| compound | system | theory | remark | log10(k_forward [s⁻¹]), ZPE included, at 125 °C | log10(k_forward [s⁻¹]), ZPE included, at 400 °C | log10 kr (s⁻¹, ZPE-corrected, T = 125 °C) | log10 kr (s⁻¹, ZPE-corrected, T = 400 °C) |
|---|---|---|---|---|---|---|---|
| •Si≡C_3 centre near the polar-face 4H-SiC/SiO2 interface | 0.8 Å into the 4H-SiC from interface 1, the Si face, (0001), of 4H-SiC against SiO2, total charge 0, reaction: Si-H + NH3 → Si-NH2 + H2 | RPBE + transition-state theory with a kT/h prefactor | one path at one site in one model; the bonds that change differ from those named; a higher saddle may be missing; not checked against measurements | -11.1 | -1.1 | -13.1 | -2.2 |